DFT results

Task: estimate the G₀W₀@r2SCAN, with spin-orbit coupling where it matters, averaged at 300 K, over all directions result for CoScO3 (space group R3c).
Answer: direction-averaged hole mass from G0W0 6.61 m_e

Q: What does G₀W₀@r2SCAN, with spin-orbit coupling where it matters, averaged at 300 K, over all directions give for Sr3PbSeS3 (space group P4/nmm, tetragonal)?
A: The direction-averaged hole mass from G0W0 is 0.17 m_e.

Task: estimate the G₀W₀@HSE06, with spin-orbit coupling where it matters, averaged at 300 K, over all directions result for Ra2TiSnO6 (space group Fm-3m, cubic) (start: HSE06, carriers: holes).
Answer: direction-averaged hole mass from G0W0 1.35 m_e

Task: estimate the G₀W₀@r2SCAN, with spin-orbit coupling where it matters, averaged at 300 K, over all directions result for RuP4 (space group P41212) (start: r²SCAN, carriers: holes).
Answer: direction-averaged hole mass from G0W0 0.92 m_e

Q: What does G₀W₀@r2SCAN, with spin-orbit coupling where it matters, averaged at 300 K, over all directions give for Ra3Ti2SnO9 (space group P-3m1, trigonal) (start: r²SCAN, carriers: holes)?
A: The direction-averaged hole mass from G0W0 is 1.26 m_e.

Q: What does G₀W₀@r2SCAN, with spin-orbit coupling where it matters, averaged at 300 K, over all directions give for alpha-Al2O3 (space group R-3c)?
A: The direction-averaged hole mass from G0W0 is 3.46 m_e.

Q: What does G₀W₀@r2SCAN, with spin-orbit coupling where it matters, averaged at 300 K, over all directions give for ScInTe3 (space group Cmc21, orthorhombic)?
A: The direction-averaged hole mass from G0W0 is 0.43 m_e.

Task: estimate the G₀W₀@r2SCAN, with spin-orbit coupling where it matters, averaged at 300 K, over all directions result for Mg2InSbTe2 (space group Pmn21, orthorhombic).
Answer: direction-averaged hole mass from G0W0 0.31 m_e